## amorphous InGaZnO4, O atom (bonded to 2 In, 1 Ga and 1 Zn; to 2 In and 1 Zn without the defect; 3.42 Å from the defect) at interstitial H (charge -1; as a hydroxyl; nearest metals Ga at 2.5 Å, Zn at 2.7 Å, In at 3.0 Å, In at 3.2 Å and Zn at 3.6 Å)
HSE06 on r2SCAN geometries results
remark: such values missed their lab check; a learned potential made the glass; metals trap two of the electrons, and in HSE06 such forms are almost never as stable as charge +1; includes a lasting rearrangement of the glass
C_Q (e²qQ/h) of ¹⁷O: 2.12 MHz